Simulation summary

DyCuNiGe2 (I-4m2) | DFT (PBEsol) | reflectivity at 589 nm: 44.26 % | n(589 nm): 2.594 | k (589 nm): 2.387 | n(193 nm): 1.646 | k (193 nm): 2.316
cubic antiperovskite Ca3GeO, at p = 1 GPa | DFT (PBEsol) | reflectivity at 589 nm: 37.92 % | n(589 nm): 3.308 | k (589 nm): 1.660 | n(193 nm): 1.192 | k (193 nm): 1.487
Mg3Y4Ga (P4/mmm) | r2SCAN meta-GGA | reflectivity at 589 nm: 52.11 % | n(589 nm): 2.676 | k (589 nm): 2.973 | n(193 nm): 1.056 | k (193 nm): 2.054
Cu7Si2 (P-3m1) | DFT (PBEsol) | reflectivity at 589 nm: 48.62 % | n(589 nm): 2.530 | k (589 nm): 2.690 | k (193 nm): 2.083
orthorhombic Cd3 Mg1 Se3 Te1 (Pmm2, #25), same cell size and shape as MgPb3Se3Te | N12 (remark: doubtful: a control may not isolate what it is meant to, or may not be quite as described) | reflectivity at 589 nm: 37.79 % | n(589 nm): 3.832 | k (589 nm): 1.136 | n(193 nm): 1.834 | k (193 nm): 1.861
Nb3Al2 (P4/mbm), at 10 GPa | LAK | reflectivity at 589 nm: 49.30 % | n(589 nm): 3.502 | k (589 nm): 2.713 | n(193 nm): 1.360 | k (193 nm): 2.084
tetragonal Hf2 O8 V1 Zr1 (P-42m, #111) | r2SCAN meta-GGA (remark: doubtful: two programs disagree under PBEsol) | reflectivity at 589 nm: 18.02 % | n(589 nm): 2.475 | k (193 nm): 1.179
Nb5Mn3 (P4/mmm) | DFT (PBEsol) | reflectivity at 589 nm: 67.81 % | n(193 nm): 0.884 | k (193 nm): 3.010
trigonal C1 Ge6 Sn5 (P3m1, #156) | DFT (PBEsol) | reflectivity at 589 nm: 43.91 % | n(589 nm): 4.037 | k (589 nm): 1.849 | n(193 nm): 0.702 | k (193 nm): 2.228
tetragonal Al2 Ru1 (I4/mmm, #139) | r2SCAN meta-GGA | reflectivity at 589 nm: 43.05 % | n(589 nm): 4.622 | k (589 nm): 0.925 | n(193 nm): 2.305 | k (193 nm): 2.476
rhombohedral F6 Mo1 Zn1 (R-3, #148) | DFT (PBEsol) | reflectivity at 589 nm: 6.359 % | n(589 nm): 1.674 | n(193 nm): 1.547
A15 Nb3Si (Pm-3n, #223) | DFT (PBEsol) | reflectivity at 589 nm: 57.20 % | n(589 nm): 3.575 | k (589 nm): 3.533 | n(193 nm): 1.845 | k (193 nm): 2.471